First-principles data

Hg on the Si site in low quartz (silicon(IV) oxide) (charge +1, spin 3/2, about C1 symmetry, nucleus: O with 2 Si at 1.60 to 1.62 Å, 2.54 Å from the atom with the most spin) was studied in HSE06 (remark: a lower, rearranged state exists; the ground state is unsure), where its PAW-sphere p spin population of the atom equals 0.028 electrons.
Within HSE06, O vacancy with added N near the amorphous HfO2/amorphous InGa3Zn2O8 interface (at a depth of 1.4 Å in amorphous InGa3Zn2O8 from interface 1) (remark: one site in one model; includes a wider rearrangement of the stack; not checked against measurements) is found to have a binding energy of N relative to a free N atom (positive if bound), charge state +1 before and after binding of 3.94 eV and a binding energy of N relative to a free N atom (positive if bound), charge state 0 before and after binding of 2.60 eV.